Calculated properties

Mo3 N4 W1 in P-6m2 (+1.6% uniaxial deformation along [11-20], cell otherwise fixed) was studied in AM05, where its density of states within about 0.2 eV of the Fermi level equals 0.530 states/eV per atom.

Within r2SCAN+rVV10, Ni2 Si1 Sr1 in R-3m is found to have a density of states within about 0.2 eV of the Fermi level of 0.572 states/eV per atom and a mean Fermi velocity of 5.118 10⁵ m/s.

Within PBEsol, Ge2 Ir2 La1 Mg1 in P-3m1 is found to have a density of states within about 0.2 eV of the Fermi level of 0.498 states/eV per atom, a shear modulus (Hill average) of 59.30 GPa, a Young's modulus (Hill average) of 152.9 GPa, an elastic constant C11 of 238.2 GPa, an elastic constant C12 of 90.96 GPa and an elastic constant C13 of 71.81 GPa.

Ag1 Li1 Pt1 Sn1 in F-43m (in the unit cell of LiMgPtSn) was studied in PBEsol, where its density of states within about 0.2 eV of the Fermi level equals 0.316 states/eV per atom and its mean Fermi velocity equals 10.29 10⁵ m/s.